| Crystal | Space group | Theory | ΔE_mix vs. P-6m2 Co3Ni and P-6m2 Co3Pd [meV per atom] |
|---|---|---|---|
| Co6NiPd | Pmm2, #25 | EAM (force field) | 4.864 |